Simulation summary

At the rVV10 level, Pb2CdZnO2S2 (P3m1, #156) shows an elastic constant C13 of 47.81 GPa, an elastic constant C33 of 93.59 GPa, an elastic constant C44 of 21.73 GPa and a Poisson's ratio (Hill average) of 0.341. At the r2SCAN+D3(BJ) level, ordered ZrS0.2Se1.8 (P3m1, #156) shows an elastic constant C13 of 8.70 GPa, an elastic constant C33 of 38.47 GPa, an elastic constant C44 of 11.10 GPa and a Poisson's ratio (Hill average) of 0.217.